Calculated properties

orthorhombic Mg3Rh2Ga9 [Immm]
functional: r2SCAN
E_f: -0.33 eV/atom

tetragonal Ca2NiZn7 [P-4m2]
functional: r2SCAN
E_f: -0.22 eV/atom

Mg4Pd5Ga [P4/mmm]
functional: r2SCAN
E_f: -0.70 eV/atom

triclinic Co2FeV3(PO4)6 [P1]
functional: r2SCAN+U
E_f: -2.34 eV/atom

Br2Cl [Cmcm]
functional: r2SCAN+rVV10
E_f: 0.03 eV/atom

orthorhombic RaSr3Zr4O12 [Amm2]
functional: r2SCAN
E_f: -3.56 eV/atom

orthorhombic GePSe [Pnna]
functional: r2SCAN+rVV10
E_f: -0.17 eV/atom

tetragonal Ba2Zn3Ga4Al [P-4m2]
functional: r2SCAN
E_f: -0.40 eV/atom

orthorhombic Ca4AuGa3 [Pmm2]
functional: r2SCAN
E_f: -0.59 eV/atom

rhombohedral MgHf(SO4)3 [R3c]
functional: r2SCAN
E_f: -2.11 eV/atom

triclinic FeC6O3SCl2 [P-1]
functional: r2SCAN+rVV10
E_f: -0.42 eV/atom

orthorhombic KAlH3 [Imm2]
functional: r2SCAN
E_f: -0.24 eV/atom

tetragonal MnFe2Ir [I4/mmm]
functional: r2SCAN
E_f: -0.16 eV/atom

trigonal CaYIn [P3m1]
functional: r2SCAN
E_f: -0.48 eV/atom

orthorhombic Cr2CN [Pmm2]
functional: r2SCAN
E_f: -0.26 eV/atom

cubic PdSnSb [F-43m]
functional: r2SCAN
E_f: -0.27 eV/atom

monoclinic C4H14Li2O12P4 [C2/c]
functional: r2SCAN+rVV10
E_f: -1.29 eV/atom

orthorhombic Sr3CaO4 [Cmmm]
functional: r2SCAN
E_f: -3.01 eV/atom

cubic ScIn7 [Fm-3m]
functional: r2SCAN
E_f: -0.15 eV/atom

OsOF5 [Pnma]
functional: r2SCAN+rVV10
E_f: -1.78 eV/atom

monoclinic Tl3InO3 [P21/m]
functional: r2SCAN+rVV10
E_f: -1.13 eV/atom

orthorhombic AgIn2SbTe2 [Cmc21]
functional: r2SCAN+rVV10
E_f: -0.21 eV/atom

Y2Au5Si3 [Cmc21]
functional: r2SCAN
E_f: -0.58 eV/atom

Ag3TcCl7 [Cm]
functional: r2SCAN+rVV10
E_f: -0.80 eV/atom

Tl2HfSb2O6 [C2/m]
functional: r2SCAN+rVV10
E_f: -1.86 eV/atom

cubic Hf2Ir [Fd-3m]
functional: r2SCAN
E_f: -0.77 eV/atom

hexagonal CaCu3Al2 [P6/mmm]
functional: r2SCAN
E_f: -0.29 eV/atom

Y4RuSe3 [Cmmm]
functional: r2SCAN
E_f: -1.58 eV/atom

rhombohedral HgSnSe [R3m]
functional: r2SCAN+rVV10
E_f: -0.12 eV/atom

Na2ReO3 [P63/mcm]
functional: r2SCAN
E_f: -1.85 eV/atom

Lu5Rh4Ge10 [P4/mbm]
functional: r2SCAN
E_f: -0.79 eV/atom

Na3AuH4 [Pmn21]
functional: r2SCAN
E_f: -0.22 eV/atom